Simulation summary

AuGeAs2 in C2/m (+1% biaxial strain in the (100) plane) was studied in PBEsol, where its density of states N(E) averaged over approximately E_F ± 0.2 eV equals 0.322 states/eV per atom, its avg. Fermi velocity v_F equals 9.007 10⁵ m/s, its energy difference ΔE with respect to the unstrained lattice equals 2.093 meV/atom and its average in-plane stress (tensile positive) equals 1.735 GPa.